[PBE+rVV10L] Hg1 N2 Si1 (Pna2_1, orthorhombic), under 2.5 GPa (remark: doubtful: it includes the strain energy of another functional's geometry): enthalpy difference with respect to the I-42d structure = 7.01 meV per atom